Calculated properties

| formula | symmetry | system | functional | remark | result |
|---|---|---|---|---|---|
| Co3C (tricobalt carbide) | Pnma | - | r²SCAN | - | magnetisation 1.27 T; spin polarisation at Fermi level -60 % |
| SrLaPt2 | Amm2 | (011) surface, ending in half a plane of La over Pt | r²SCAN | - | work function 2.7 eV |
| Sr5P8 | C2/m | electron self-trapping | r2SCAN+rVV10 | no self-trapped carrier was found | trapping energy 0.00 eV |
| Sc2Te3 | P21/m | (001) surface, ending in Te over Sc, from the bulk band edges | r2SCAN+rVV10 | - | electron affinity 5.8 eV |
| Co2Ta9S6 | P-62m | (11-20)-oriented surface, terminated by 2 S over 2 Ta (out of Ta2S) and S | r²SCAN | - | work function 4.7 eV |
| CdMn2Br6 | P-31m | - | r2SCAN+U+rVV10 | - | net moment 0.0 μB/atom |
| distorted perovskite strontium hafnium sulfide | - | substitutional fluorine impurity at the sulfur site (FS), Wyckoff 4c, x = 0.48, y = 0.25, z = 0.59 | HSE | - | transition level above valence band (+1/0) 2.32 eV; transition level below conduction band (+1/0) 0.00 eV |
| NbS2Cl2 | C2/m | (010)-oriented surface, terminated by 2 Cl over Nb, from the bulk band edges | HSE | - | electron affinity 4.5 eV |
| Si (silicon) | - | diffusion of silicon-site tellurium via silicon vacancies, net charge 0, unpaired electrons: 2 | HSE | If the spin changes on the way, to 0 unpaired electrons, the barrier in r2SCAN could be as low as 1.95 eV; If the spin changes on the way, to 0 unpaired electrons, the barrier in HSE06 could be as low as 1.97 eV | migration barrier (in all three dimensions) 2.17 eV; top of the highest hop in which the guest moves 0.61 eV |
| HfTiPd2Cu2In2 | P-4m2 | (101)-oriented surface, terminated by a half layer of Cu over HfTi and, on the other side, terminated by a half layer of Cu over 2 In | r²SCAN | - | mean surface energy 1.68 J/m²; mean tensile surface stress averaged over directions 1.8 N/m |
| B1 rubidium fluoride | - | (210)-oriented surface, terminated by a half layer of RbF over RbF, from the bulk band edges | HSE | - | ionization energy 7.2 eV |
| GaS (gallium(II) sulfide) | P-6m2 | substitutional chlorine impurity at the sulfur site (ClS), 2i, frac. coords. 2/3 1/3 0.15 | r2SCAN+rVV10 with HSE06 band edges | - | zero phonon line (hole capture at charge 0) 1.61 eV; relaxation energy (hole capture at charge 0) 0.61 eV; mean phonon energy (hole capture at charge 0) 21 meV; lower bound on the Huang Rhys factor (hole capture at charge 0) 28.6; classical barrier to nonradiative capture (hole capture at charge 0) 0.41 eV; emission peak if radiative (hole capture at charge 0) 1.00 eV |
| BaSr5Te6 | C2/m | (10-1)-oriented surface, terminated by BaSr5Te6 over BaSr5Te6, from the bulk band edges | HSE | - | ionization energy 4.8 eV |
| Sr3WN4 | Pmn2_1 | native tungsten interstitial (W_i), in the growth limit that most favours this defect | r2SCAN with HSE06 band edges | further charges may be stable | formation energy with Fermi level at valence band top (charge -2) 13.46 eV |
| diamond (carbon) | - | native carbon interstitial next to a nitrogen substitutional (C_i–N_C) | HSE | - | binding energy (positive if they attract) (Fermi level at the valence band's top) 1.81 eV; binding energy (positive if they attract) (Fermi level at mid-gap) 4.84 eV; binding energy (positive if they attract) (Fermi level at the conduction band's bottom) 5.08 eV; binding energy (positive if they attract) (between neutral defects) 5.62 eV |
| SiSe2 | I-42d | Se on Si's site, in the growth that favours it most | r2SCAN+rVV10 with HSE06 band edges | - | formation energy with Fermi level at valence band top (charge +2) 0.72 eV; formation energy with Fermi level at valence band top (charge +1) 0.99 eV; formation energy with Fermi level at valence band top (charge 0) 1.57 eV; formation energy with Fermi level at valence band top (charge -1) 3.37 eV; formation energy with Fermi level at valence band top (charge -2) 5.78 eV; formation energy with Fermi level at valence band top (charge -3) 9.08 eV |